With r2SCAN+U, we obtain for KFe2O4(O2) (space group P-1) an electron DOS effective mass of 7.5 m_e, a 300 K effective density of conduction-band states N_C of 5.1e+20 cm⁻³, a spacing of the two lowest conduction bands in the spin channel of the CBM of 0.04 eV, an effective hole mass of 9.6 m_e, an effective hole mass for density of states calculations of 12 m_e and a hole effective density of states (Nv) at room temperature of 1.1e+21 cm⁻³.
Calculations on CaCrGe2O6 (space group P2_1/c) with r2SCAN+U yield a distance between the nearest germanium and oxygen atoms of 1.71 Å, a distance between the nearest chromium and oxygen atoms of 2.01 Å and a distance between the nearest calcium and oxygen atoms of 2.34 Å.
Calculations on CrGeON (space group Pmc21) with DFT (r2SCAN) yield an elastic tensor component C11 of 245 GPa, an elastic tensor component C12 of 31.1 GPa, an elastic tensor component C13 of 2.0 GPa, an elastic tensor component C22 of 60.3 GPa, an elastic tensor component C23 of -1.9 GPa and an elastic tensor component C33 of 84.3 GPa.
Calculations on C6H8CuIN2 (space group P21/c) with r2SCAN+rVV10 shifted to the HSE06 gap yield a n (λ = 589 nm, E at 20° to a) of 1.83, an index of refraction at 589 nm for light polarized 25° from the c-axis of 2.10 and a real part of the refractive index for E ∥ b at 589 nm of 2.11.